Simulation summary

* CoF2O6S2 (P-3, no. 147): HSE06 calculated monolayer energy gap 4.93 eV
* wurtzite BeO, silicon interstitial migration, q=+4: HSE06 (remark: In r2SCAN another form that isn't compact lies up to 0.5 eV below the one that the barrier counts from) migration energy in the (0 0 1) plane 2.44 eV
* LaRh3Si2(101) surface (Imma, no. 74), outermost layer Rh, subsurface 2 Si and, on the other side, outermost layer 2 Si, subsurface LaRh2: r2SCAN mean surface energy γ 1.68 J m-2, mean direction-averaged surface stress (tensile positive) 2.0 N/m
* α-N4Si3, nitrogen antisite on the silicon site (N_Si), Wyckoff position 6c at (0.08, 0.51, 0): HSE06 (remark: further charges may be stable) (0/+) charge transition level above the VBM 1.22 eV, (0/+) charge transition level below the CBM 4.92 eV, (-/0) charge transition level above the VBM 2.90 eV, (-/0) charge transition level below the CBM 3.23 eV, (2-/-) charge transition level above the VBM 3.79 eV, (2-/-) charge transition level below the CBM 2.35 eV
* Ba2CaS4Sn(001) surface (P2/m, no. 10), outermost layer half a layer of BaSn, subsurface S, from the bulk band edges: HSE06 ionization potential (IP) 3.08 eV
* CaTi2F10 (C2), (100) surface, ending in 2 F over CaTi2F6, from the bulk band edges: HSE06 ionization potential (IP) 11.57 eV
* Sc8C3N (R-3m), (01-15) surface, ending in 2 Sc over 2 C and, on the other side, ending in 2 Sc over CN: r2SCAN mean surface energy γ 1.42 J m-2, mean direction-averaged surface stress (tensile positive) 1.1 N/m
* β-F3Y, fluorine vacancy (V_F), 8d site (0.17, 0.56, 0.88), growth conditions most favorable to the defect: r²SCAN with HSE06 band edges (remark: further charges may be stable) formation energy with the Fermi level at midgap -1.33 eV
* Se2Ta (Fmm2, no. 42): r²SCAN+rVV10 minimum tantalum–selenium bond distance d_min 2.59 Å
* Zn2TeSe (I-42d): r²SCAN+rVV10 mean atomic volume 25.1 Å^3/atom
* GaLa4Pd3(001) surface (Pmm2, no. 25), outermost layer La, subsurface Pd, Pd, La and La: r2SCAN work function Φ 2.58 eV
* ordered Hf0.5Zr0.5O2 (Pc, no. 7), aluminum–strontium complex (Al_Hf–Sr_Hf), chemically ordered alloy: HSE06 (remark: the host may rearrange around Al_Hf–Sr_Hf(0)) binding energy Eb ((Al_Hf-Sr_Hf)× formed from Al_Hf× + Sr_Hf×, energy cost of separating the pair) 1.22 eV
* SSe2Sr3(10-11) surface (P-3m1, no. 164), outermost layer half a layer of Sr, subsurface Se, Sr and S: r²SCAN+rVV10 displacement of surface strontium atoms away from the middle of the slab -0.08 Å
* C6H8ClCuN2(100) surface (C2/c, no. 15), outermost layer H2Cl, subsurface 2 C: r²SCAN+rVV10 calculated energy gap at the surface 1.49 eV
* BeCN2(310) surface (I-42d, no. 122), outermost layer Be, subsurface N, from the bulk band edges: r2SCAN electron affinity χ 2.40 eV
* B2 CdSc(110) surface (Pm-3m, no. 221), outermost layer CdSc, subsurface CdSc: r2SCAN work function Φ 3.96 eV
* AgF10Sr4(01-18) surface (R-3m, no. 166), outermost layer F, subsurface Sr, from the bulk band edges: HSE06 electron affinity χ 5.20 eV
* Cu2MgSiTe4 (I-42m, no. 121), hydrogen at an interstitial site (H_i), at the defect's most favorable μ limit: r²SCAN+rVV10 with HSE06 band edges formation energy with the Fermi level at midgap 1.47 eV
* C10H8O6Zn(11-1) surface (C2/c, no. 15), outermost layer O (out of CO), subsurface half a layer of H, half a layer of H, H, H, C (out of CO) and C: r²SCAN+rVV10 displacement of surface oxygen atoms away from the middle of the slab -0.47 Å
* CeS6Yb3(001) surface (P21/m, no. 11), outermost layer S, subsurface Yb: r²SCAN+rVV10 work function Φ 5.65 eV
* rhombohedral Bi2Te3, tin incorporated on the bismuth sublattice (Sn_Bi), at the defect's most favorable μ limit: r²SCAN+rVV10 with HSE06 band edges (remark: further charges may be stable) formation energy with the Fermi level at midgap 0.04 eV
* As2LaRu2 (I4/mmm, no. 139), dilute Ba impurity: r2SCAN (remark: it replaces La) dissolution energy at saturation 0.53 eV, ΔV 6.5 Å³ per solute atom
* BaClNO3 (Pnma, no. 62), chlorine antisite on the oxygen site (Cl_O), Wyckoff 8d, x = 0.07, y = 0.55, z = 0.35: DD-RSH-CAM (remark: further charges may be stable) (0/+) charge transition level above the VBM 2.74 eV, (0/+) charge transition level below the CBM 4.33 eV, (-/0) charge transition level above the VBM 3.37 eV, (-/0) charge transition level below the CBM 3.70 eV
* TlErS2 (R-3m), (10-14) surface, ending in S over TlEr: r²SCAN+rVV10 displacement of surface sulfur atoms away from the middle of the slab -0.08 Å